{"formula": "near-interface C_O in an a-HfO2/a-In2O3 stack", "case": "6.4 Å into the amorphous In2O3 from interface 1", "xc": "TASK", "remark": "one site in one model; one charge is only metastable; the glass itself may hold the carrier; includes a wider rearrangement of the stack; a lower state of another sort isn't counted; an unsure charge correction; the same calculation in HSE06 missed its lab check", "transition level above valence band of amorphous In2O3 (+6/+4) [eV]": 2.24}